DFT results

3C-SiC (F-43m) with Pb on 1.56% of the Si sites (7.6×10²⁰ cm⁻³), periodic array of neutral dopants, at the undoped r2SCAN lattice, no spin-orbit coupling; TASK on r²SCAN geometries (remark: not checked against measurements); dopant-induced energy shift of the lowest-lying state split from the valence-band edge: -0.357 eV; lowest-sublevel spectral weight of the split valence band edge Ev: 11 %; Ev(doped) − Ev(undoped) for the second-lowest sublevel of the split edge: 0.045 eV; spectral weight w of the second-lowest-lying state split from the VB edge: 87 %